DFT results

formula, symmetry, functional, result
HfZrSbP, P63mc, r2SCAN, resistivity times mean free path along worst axis 47.7 ×10⁻¹⁶ Ω m²
Nb6MoCr intermetallic, I4/mmm, r2SCAN, resistivity times mean free path along worst axis 10.3 ×10⁻¹⁶ Ω m²; spin polarisation of current 6 %
Rh5Pt3 intermetallic, P4/mmm, r2SCAN, resistivity times mean free path along worst axis 5.81 ×10⁻¹⁶ Ω m²; spin polarisation of current -9 %
CaAu3Sn3 intermetallic, P21/m, r2SCAN, resistivity times mean free path along worst axis 33.7 ×10⁻¹⁶ Ω m²
ScTi5Fe6 intermetallic, Immm, r2SCAN, resistivity times mean free path along worst axis 22.7 ×10⁻¹⁶ Ω m²
CmFe2AsN, Cmcm, r2SCAN, resistivity times mean free path along worst axis 63.9 ×10⁻¹⁶ Ω m²; spin polarisation of current -5 %
Sr2Ag3Au2 intermetallic, C2/m, r2SCAN, resistivity times mean free path along worst axis 27.8 ×10⁻¹⁶ Ω m²
PdPt3Zn intermetallic, P21/m, r2SCAN, resistivity times mean free path along worst axis 19.1 ×10⁻¹⁶ Ω m²
Nb4SnC2Bi, P-6m2, r2SCAN, resistivity times mean free path along worst axis 21.1 ×10⁻¹⁶ Ω m²
TiCu2Zn3, P4/mmm, r2SCAN, resistivity times mean free path along worst axis 26.0 ×10⁻¹⁶ Ω m²
Y5Sc4 intermetallic, P63/mcm, r2SCAN, resistivity times mean free path along worst axis 67.0 ×10⁻¹⁶ Ω m²
SrAg3In6 intermetallic, P21/m, r2SCAN, resistivity times mean free path along worst axis 30.9 ×10⁻¹⁶ Ω m²